Calculated properties

formula & symmetry & measured & functional & result \\
\hline
Ag$_{3}$AsSe$_{4}$ & I-42m, no. 121 & - & DFT-r2SCAN & mass per unit volume 5.67 g/cm3; ΔE vs. competing phases 35 meV/atom; cohesion energy 2.80 eV atom⁻¹ \\
AgInTeSe & I2$_{1}$2$_{1}$2$_{1}$, no. 24 & - & r2SCAN+D4 & mass per unit volume 5.83 g/cm3; ΔE vs. competing phases 12 meV/atom \\
Ba$_{4}$Al$_{8}$O$_{15}$ & P6$_{3}$22, no. 182 & - & r2SCANh & mass per unit volume 4.10 g/cm3; ΔE vs. competing phases 26 meV/atom \\
BaAg$_{8}$ & Imm2, no. 44 & - & DFT-PBEsol & mass per unit volume 8.47 g/cm3; ΔE vs. competing phases 72 meV/atom; total DOS at the Fermi energy 0.32 per eV per atom \\
MnFeCo$_{6}$ & P4/mmm, no. 123 & - & DFT-r2SCAN & mass per unit volume 8.51 g/cm3; ΔE vs. competing phases 28 meV/atom; cohesion energy 4.60 eV atom⁻¹; total DOS at the Fermi energy 0.89 per eV per atom \\
CuAgP$_{4}$ & Pc, no. 7 & - & DFT-r2SCAN & mass per unit volume 4.63 g/cm3; ΔE vs. competing phases 46 meV/atom; cohesion energy 3.46 eV atom⁻¹ \\
KNa2PO4 & P21/c & - & DFT-r2SCAN & mass per unit volume 2.70 g/cm3; ΔE vs. competing phases 2 meV/atom; cohesion energy 4.60 eV atom⁻¹ \\
ZnIn$_{2}$Ga$_{2}$O$_{7}$ & P6$_{3}$mc, no. 186 & - & DFT-PBEsol & mass per unit volume 6.51 g/cm3; ΔE vs. competing phases 31 meV/atom \\
Cu$_{4}$MgNb$_{2}$Te$_{8}$ & C222, no. 21 & - & DFT-r2SCAN & mass per unit volume 5.41 g/cm3; ΔE vs. competing phases 62 meV/atom; cohesion energy 3.63 eV atom⁻¹ \\
BaPd$_{2}$O$_{3}$ & I4$_{1}$/amd, no. 141 & - & DFT-r2SCAN & mass per unit volume 6.99 g/cm3; ΔE vs. competing phases 8 meV/atom; cohesion energy 4.52 eV atom⁻¹ \\
Mn2W3O8 & P63mc & - & r2SCAN+U & mass per unit volume 8.64 g/cm3; ΔE vs. competing phases 92 meV/atom \\
K$_{6}$MgCl$_{8}$ & I4/mmm, no. 139 & - & DFT-r2SCAN & mass per unit volume 1.98 g/cm3; ΔE vs. competing phases 32 meV/atom; cohesion energy 3.34 eV atom⁻¹ \\
MgZnAl$_{2}$Sb$_{2}$Te$_{2}$ & P2$_{1}$, no. 4 & - & DFT-r2SCAN & mass per unit volume 4.40 g/cm3; ΔE vs. competing phases 35 meV/atom; cohesion energy 3.01 eV atom⁻¹ \\
MgAu$_{2}$O$_{4}$ & P2$_{1}$/c, no. 14 & - & DFT-r2SCAN & mass per unit volume 8.79 g/cm3; ΔE vs. competing phases 121 meV/atom; cohesion energy 3.70 eV atom⁻¹ \\
AcSn$_{3}$ & Fm-3m, no. 225 & - & DFT-r2SCAN & mass per unit volume 7.98 g/cm3; cohesion energy 3.83 eV atom⁻¹; total DOS at the Fermi energy 0.419 per eV per atom \\
VN & P6$_{3}$/mmc, no. 194 & VN (cubic, Fm-3m): cohesive energy 6.24 eV per atom (atomization enthalpy at 298 K, thermochemical cycle); VN (rock-salt (B1), Fm-3m): density 6.13 g/cm³ (theoretical density from lattice constant) & DFT-r2SCAN & mass per unit volume 6.11 g/cm3; ΔE vs. competing phases 112 meV/atom; cohesion energy 5.97 eV atom⁻¹; total DOS at the Fermi energy 0.34 per eV per atom \\
MnFeCoNiB$_{4}$ & Pmm2, no. 25 & - & DFT-r2SCAN & mass per unit volume 7.08 g/cm3; ΔE vs. competing phases 50 meV/atom; cohesion energy 5.54 eV atom⁻¹; total DOS at the Fermi energy 0.36 per eV per atom \\
Cd2InSbTe2 & Pmn21 & - & r2SCAN+rVV10 & mass per unit volume 5.73 g/cm3; ΔE vs. competing phases 10 meV/atom; cohesion energy 2.59 eV atom⁻¹ \\
RuIrSi & Pnma & - & DFT-HSE06 & mass per unit volume 13.66 g/cm3; ΔE vs. competing phases 8 meV/atom \\
Ta3Nb3V2Ir8Ge8 & P-4 & - & DFT-r2SCAN & mass per unit volume 12.05 g/cm3; ΔE vs. competing phases 8 meV/atom; cohesion energy 6.52 eV atom⁻¹ \\
FeTiO3 & P-1 & FeTiO3 (ilmenite, R-3): density 4.786 g/cm³ (from unit cell) & r2SCAN+U & mass per unit volume 4.74 g/cm3; ΔE vs. competing phases -15 meV/atom \\
Ca$_{3}$Mg$_{6}$SnGeSi$_{3}$ & P6$_{3}$, no. 173 & - & DFT-r2SCAN & mass per unit volume 2.85 g/cm3; ΔE vs. competing phases 47 meV/atom; cohesion energy 3.10 eV atom⁻¹ \\
Cd$_{2}$Te$_{3}$I$_{2}$Br$_{2}$ & P-3m1, no. 164 & - & r2SCAN+D4 & mass per unit volume 5.62 g/cm3; ΔE vs. competing phases 44 meV/atom \\
TiCrTc$_{2}$ & Fm-3m, no. 225 & - & DFT-PBEsol & mass per unit volume 9.10 g/cm3; ΔE vs. competing phases 25 meV/atom; total DOS at the Fermi energy 0.49 per eV per atom \\